amorphous W4N
functional: DFT-r2SCAN
remark: not checked against measurements; a learned potential made the glass
density: 17.42 g/cm³
rough bulk modulus: 300 GPa

monoclinic (P21/c) HfO2 with Mn on 9.38% of the cation sites and compensating vacancies on 4.69% of the O sites, stress-free, one quasi-random Hf29Mn3O61 cell
functional: r2SCAN+rVV10
theoretical density: 9.572 g/cm3
effective polar optical phonon frequency: 341 1/cm

nickel silicide (NiSi) [Pnma, orthorhombic], platinum atoms randomly occupying nickel lattice sites, 3.1 defects per 100 lattice sites, i.e. 6% of the Ni sublattice
functional: DFT-PBEsol
calculated density: 6.58 g/cm3
relative volume difference from the pristine crystal with the same number of sites (uncertain by 0.5 percentage points or more): 1.7 %

Al-substituted polar orthorhombic HfO$_{2}$ with Al on 12.5% of cation sites and 3.12% of the O sites vacant to compensate it, (001) layer biaxially strained by 0%, one Hf$_{28}$Al$_{4}$O$_{62}$ quasirandom cell, no configurational averaging
functional: r2SCAN+rVV10
remark: a more distorted form of the stress-free polar phase is lower
theoretical density: 9.649 g/cm3
effective polar optical phonon frequency: 283 1/cm